With PBEsol + SOC, we obtain for tetragonal ThCu$_2$Si$_2$ (thorium copper silicide) [I4/mmm, tetragonal] an electrical resistivity at 300 K of 22.0 μΩ·cm.
Calculations on cubic intermetallic HfRuPtZn [F$\bar{4}$3m, cubic] with PBEsol + SOC yield an electrical resistivity at 300 K of 12.0 μΩ·cm.